Computed values

crystal, method, remark, "lg(k_rev/s⁻¹) at 300 °C, site-normalised, unit coverages"
SiICH3* dissociation to SiCH3* + I* at the (110) surface of molybdenum, harmonic transition-state theory on optB88-vdW//rev-vdW-DF2, "the same calculation in rev-vdW-DF2 missed its lab check on barriers; no saddle, as the path falls straight to the products; a reactant or product has no intact minimum", -0.3